At the GGA-PBEsol level, F substituting for O in HfZr3O (space group R-3m) (1 in 7) shows a density of states within about 0.4 eV of the Fermi level of 0.851 states/eV per atom.
According to LDA+SOC, LaY3Po4 (space group Pm-3m) has a computed band gap of 0.00 eV.
According to HSE, BaNiSb (space group #198) has a density of states within about 0.4 eV of the Fermi level of 0.506 states/eV per atom.
According to GGA-PBEsol, the (001) surface of MoFe2B4 (space group Immm) (18.8 Å film) has a work function of 4.67 eV.
According to DSH, a neutral As vacancy in B2PAs (space group Cm) (under +1.2% of biaxial strain in the (10-10) plane ({211} on the underlying cubic axes), 36-atom cell) has a computed widest gap near the Fermi level of 0.595 eV, a computed gap between filled and empty levels of 0.000 eV, a net spin moment of the cell of 1 μB and a largest spin moment on one atom of 0.136 μB.
According to r²SCAN, FeCu2Pt2Pd4 (space group Imm2) has a volume of 14.1 Å³/atom.
At the HSE12s level, a neutral Pd-on-Rh antisite in RhPd3 (space group Pm-3m) (32-atom cell) shows a density of states within about 0.4 eV of the Fermi level of 1.030 states/eV per atom.
According to r²SCAN, La3ScZn4 (space group #123) has a lattice constant a of 3.580 Å and a lattice constant c of 15.10 Å.